{"formula": "CoSi2", "case": "(375) surface, fluorite structure, unreconstructed, terrace ending in a whole Si-Co-Si layer, vicinal to (111), lowest-energy edge termination in PBEsol at midway chemical potentials, whose least coordinated atom is Si with 5 neighbours, with 1 more Si atom per period than the crystal and its terraces would have", "xc": "RPBE on rescaled PBEsol geometries", "remark": "not checked against measurements", "work function Φ [eV]": 4.83}
{"formula": "surface reaction Al(Me-amd)(CH₃)(ads) → Al(Me-amd)(ads) + CH₃(ads) on CoAl(110) (Al/Co termination)", "case": "Me-amd: N,N'-dimethylacetamidinate", "xc": "optB88-vdW//rev-vdW-DF2", "remark": "the same calculation in rev-vdW-DF2 missed its lab check", "energy barrier for the surface reaction from the adsorbed initial state [eV]": 0.23}
{"formula": "amorphous form of In₂O₃", "case": "In atom (bonded to 6 O at 2.12 to 2.32 Å), defect-free, quenched sample 3", "xc": "r2SCAN with semicore states", "remark": "such values missed their lab check, which had only other elements; a learned potential made the glass; the sign means little, as η is near 1", "¹¹⁵In nuclear quadrupole coupling constant (C_Q) [MHz]": -158}
{"formula": "oxygen vacancy in an O-excess (6.2 nm⁻²) stack of amorphous HfO₂ between W(110) electrodes", "case": "4.0 Å from the electrode's outer plane at interface 1, in the amorphous HfO2, at a site bonded to 4 Hf, 8.8×10¹³ per cm²", "xc": "LAK", "remark": "one site in one model; only metastable here; includes a wider rearrangement of the stack; not checked against measurements", "defect formation energy at the electrode Fermi level, referenced to O₂ molecules [eV]": 6.07, "energy change on transferring O from this site to an interstitial site within the gate metal (negative if favorable) [eV]": 6.56, "energy to move O from this site to the nearer interface (negative if favorable) [eV]": 2.19}
{"formula": "the aqueous conversion of [VO(H2O)5]²⁺ (octahedral, doublet) to [VO(H2O)4]²⁺ (square pyramidal, doublet)", "case": "balanced by liquid water", "xc": "PBE0-D3(BJ)/SMD//B3LYP-D4 with no outer waters", "remark": "not checked against measurements", "standard ΔG at 25 °C [kJ/mol]": 23.2}
{"formula": "isolated neutral Cl–Sn diatomic system", "case": "lowest electronic state found, relative to the separate atoms", "xc": "scalar-relativistic MP2", "remark": "not checked against measurements", "pair potential V(r) at r = 1 Å [eV]": 135.7, "pair potential V(r) at r = 1.1 Å [eV]": 90.89, "pair potential V(r) at r = 1.2 Å [eV]": 61.04, "pair potential V(r) at r = 1.3 Å [eV]": 40.35, "pair potential V(r) at r = 1.4 Å [eV]": 25.83, "pair potential V(r) at r = 1.5 Å [eV]": 15.69}
{"formula": "reaction WOF4(g) + 5 SiH2Cl2(g) → WSi2(s) + 2 SiF2(g) + SiO(g) + 10 HCl(g)", "xc": "rev-vdW-DF2", "remark": "this method missed its lab check, putting depositions too far uphill", "ZPE-uncorrected reaction energy (electronic energies only) [eV]": 7.79, "reaction free energy ΔG(T = 200 °C, pi = 1 bar for each gas) [eV]": 3.10, "reaction free energy ΔG(T = 300 °C, pi = 1 bar for each gas) [eV]": 2.19, "reaction free energy ΔG(T = 400 °C, pi = 1 bar for each gas) [eV]": 1.28}
{"formula": "gaseous PHCl2⁺", "case": "doublet, cation of: dichlorophosphine", "xc": "ωB97X-D3(BJ)", "interatomic distance d(P-H) [Å]": 1.410, "distance from the phosphorus centre to a ligand chlorine atom [Å]": 1.934, "Cl–P–Cl interatomic angle [deg]": 114, "∠Cl–P–H [deg]": 109}